At the RPBE on rescaled PBEsol geometries level, B-steps, running along a close-packed direction with triangular microfacets, on the (111) surface of cubic Cu (Fm-3m) (single-layer height, without reconstruction) (remark: not checked against measurements; fitted to a few narrow terraces) shows a prefactor A of the repulsive energy per unit length A/w² between steps a distance w apart of 195 meV Å.